Calculated properties

compound & case & theory & remark & mixing energy relative to isostructural PbO and PbS sheets [meV atom⁻¹] \\
\hline
Pb$_{2}$SO & freestanding sheet & RPBE & doubtful: the cell and its end members may not have kept one structure & 251.9 \\